With DFT (PBEsol), we obtain for CaIrRhO6 in P312 a mean atomic volume of 12.5 A^3/atom.
Calculations on In2BiSb in P-4m2 with DFT (PBEsol) yield an arithmetic mean of the Voigt and Reuss shear moduli of 16.78 GPa, an E_Hill of 44.01 GPa, a maximum zone-centre vibrational frequency of the computational cell of 164.7 1/cm, an excess enthalpy over a mechanical mixture of F4̄3m InSb and F4̄3m InBi of 4.777 meV/atom, a ν_H of 0.311 and an isotropic aggregate V_P of 3.090 km s⁻¹.
Calculations on Hg4 Se2 Te5 Zn3 in R3m with DFT (r2SCAN) yield a formation energy from the elements of -0.36 eV/atom.
With DFT (r2SCAN), we obtain for Al2 Na2 Po1 Te3 in Fmm2 a mean atomic volume of 30.1 A^3/atom.